Computed values

hydrogen-terminated Ge(001)-2×1 surface, reaction Si2H6(g) + H* → Si2H5* + H2(g) (exchange with a surface group; the molecule's Si atom gives one of its own H atoms to the leaving group, and takes the surface's) at a surface Ge atom, cell cross-section 2.56 nm² parallel to the surface | r2SCAN+rVV10 | TS distance between the Si and Ge atoms that become bonded 3.77 Å | TS distance between the Si and H atoms that become bonded 2.66 Å | TS distance between the two H atoms that become bonded 1.10 Å | R(Si-H) in the transition-state geometry, shorter of the two bonds broken 1.55 Å | TS bond length of the longer of the two Si–H bonds that are cleaved 1.64 Å | TS bond length of the Ge–H bond that is cleaved 1.54 Å